1. zinc-blende InP (F-43m), Si on In's site next to interstitial H, charge 0: r²SCAN (remark: such values missed their lab check, which had only other elements; one k-point can split like atoms by about 0.3 eV) initial-state P 2p core-level shift (CLS) in binding energy vs. pristine bulk, mean over 3 atoms 2.4 Å from the defect centre 0.25 eV, initial-state In 3d core-level shift (CLS) in binding energy vs. pristine bulk, mean over 3 atoms 3.1 Å from the defect centre 0.02 eV, P 2p E_B(defective) − E_B(pristine) in the initial-state picture for an atom 3.6 Å from the defect centre -0.08 eV, initial-state P 2p core-level shift (CLS) in binding energy vs. pristine bulk, mean over 3 atoms 3.7 Å from the defect centre -0.03 eV, initial-state In 3d core-level shift (CLS) in binding energy vs. pristine bulk, mean over 6 atoms 4.4 Å from the defect centre 0.10 eV